DFT results

Q: What does LDA give for Zr_{Hf}^0 in As2Ge2HfZr (P4mm, tetragonal) (24-atom simulation cell, with respect to the elemental phases) (remark: doubtful: it includes the strain energy of another functional's geometry)?
A: The formation enthalpy is -0.31 eV.

Task: estimate the GGA-PBEsol result for Ni substituting for Al (4-fold site) in Sr2Pt4Al3Si (C222) (1 in 9).
Answer: a 5.925 Å, b lattice parameter 6.444 Å, lattice parameter c 9.869 Å, avg. dopant–NN distance (4 neighbors) 2.485 Å and ΔV_atom/V_atom -1.017 %

Q: What does r²SCAN give for Ge substituting for Sb in Zn2Si2As3Sb (C2) (1 in 4)?
A: The substitution energy E_sub is 0.70 eV.

Q: What does r2SCAN+SOC give for the (10-10) surface of KSrSb (P63/mmc) (10.0 Å film)?
A: The electron affinity is 3.56 eV.

Task: estimate the HISS result for an isolated sheet of ordered InSe0.5S0.5 (P6_3mc, hexagonal) (4-layer).
Answer: IP 6.35 eV

Q: What does GGA-PBEsol give for V2AgO6 (P-1)?
A: The largest atomic spin magnetic moment is 0.421 μB.

Task: estimate the WC result for the (10-10) surface of magnesium palladium aluminum germanide (Mg3PdAl3Ge2) (P-62m, hexagonal) (17.5-Å-thick slab).
Answer: N(E) within ~0.2 eV of EF 0.301 states/eV per atom

Q: What does HSE give for silver aluminum gallium selenide (Ag4Al3GaSe8) (P1, triclinic)?
A: The calculated Eg is 2.17 eV.

Q: What does r2SCAN+rVV10 give for S2TaTe2Zr (P3m1, trigonal)?
A: The N(E) within ~0.4 eV of EF is 0.453 states/eV per atom.

Q: What does GGA-PBEsol give for Ca substituting for Ba (site 1 of 2) in NaBa3Ru2O9 (P-3m1) (1 in 6)?
A: The N(E) within ~0.4 eV of EF is 0.620 states/eV per atom.

Q: What does r2SCAN+SOC give for Hf_{V} in vanadium tungsten silicide (V6WSi) (Pm-3, cubic) (on 1 of 24 sublattice sites)?
A: The N(E) within ~0.4 eV of EF is 0.912 states/eV per atom.

Task: estimate the r2SCAN+D4 result for intermetallic AgCu (P4/mmm, tetragonal).
Answer: formation energy per atom 0.04 eV/atom

Task: estimate the rVV10 result for Ni2PTe2 (P6_3/mmc, hexagonal).
Answer: bulk modulus B0 44 GPa

Task: estimate the MACE-MPA-0 (machine-learned potential) result for As substituting for Ge (4-fold site) in Ca2Pd4SnGe3 (P-4m2) (1 in 12).
Answer: substitution energy E_sub -0.08 eV

Task: estimate the LDA result for intermetallic Mg5Rh6Bi (C2/m, monoclinic).
Answer: N(E) within ~0.4 eV of EF 0.400 states/eV per atom

Task: estimate the r²SCAN result for v_{Pt}^0 (next to 12 Pt) in intermetallic CoPt4 (I4/mmm, tetragonal) (supercell of 25 atoms).
Answer: average nearest-neighbor outward relaxation at the defect site -0.045 Å and maximum atomic displacement in the host lattice 0.060 Å

Task: estimate the HSE result for intermetallic Pd3Au12In (P4/mmm, tetragonal).
Answer: N(E) within ~0.4 eV of EF 0.228 states/eV per atom

Q: What does PET-OMAD-S+D3(BJ) (machine-learned potential) give for the Ge2O8TiZr(010) surface (Cmm2, orthorhombic) (9.8-Å-thick slab)?
A: The specific surface energy is 1.29 J m-2.

Q: What does SCAN+rVV10 give for Hg_{In} in intermetallic Mg9AgIn2 (P4/mmm, tetragonal) (on 1 of 8 sublattice sites) (remark: doubtful: it includes the strain energy of another functional's geometry)?
A: The substitution energy E_sub is -0.28 eV.

Task: estimate the GGA-PBEsol result for Zn_{Mn} in Heusler Fe2MnSi (on 1 of 8 sublattice sites).
Answer: substitution energy E_sub 0.26 eV

Task: estimate the HSE result for the (010) surface of HgSbTeI (Cm) (10.6 Å film).
Answer: calculated Eg 1.38 eV

Q: What does HSE give for the (100) surface of CaFeO2Cl (C2/m) (4.7 Å film) (remark: not the ground state)?
A: The magnetic moment per atom is 0.60 μB per atom.

Task: estimate the r2SCAN+SOC result for the cubic BiRb3(110) surface (6.3-Å-thick slab).
Answer: calculated Eg 0.00 eV

Q: What does GGA-PBEsol give for the (010) surface of La3Pt2Ge4 (C2/m) (6.5 Å film)?
A: The N(E) within ~0.2 eV of EF is 0.642 states/eV per atom.

Q: What does r²SCAN give for a neutral Co vacancy in CuCoNiO4 (Imma) (28-atom cell) (remark: doubtful)?
A: The total magnetization of the cell is 3 μB.

Q: What does vdW-DF2 give for Cd3Zn2S3Te2 (Cm) (remark: doubtful: it includes the strain energy of another functional's geometry)?
A: The formation energy per atom is -0.62 eV/atom.

Task: estimate the r²SCAN result for the (010) surface of Ag5Cu (Cm) (5.6 Å film).
Answer: specific surface energy 1.11 J m-2

Q: What does HSE06+D3(BJ) give for As_{S} (site 5 of 5) in S5SeSn4Te2 (Pm, monoclinic) (on 1 of 10 sublattice sites)?
A: The N(E) within ~0.4 eV of EF is 0.139 states/eV per atom.

Q: What does SevenNet-0 (machine-learned potential) give for MgCd3Pt6Si2 (R3m)?
A: The atomic volume is 16.8 Å³/atom.

Q: What does r²SCAN give for W substituting for Al in B2 RuAl (Pm-3m) (1 in 16)?
A: The a is 2.990 Å, the avg. dopant–NN distance (8 neighbors) is 2.591 Å and the ΔV_atom/V_atom is 0.795 %.

Q: What does EAM (force field) give for intermetallic TaMo5W3 (Imm2, orthorhombic)?
A: The bulk modulus B0 is 280 GPa.

Q: What does r2SCAN50+SOC give for thallium cadmium titanium oxide (Tl2CdTiO4) (I-4, tetragonal)?
A: The median optical excitation energy is 9.384 eV.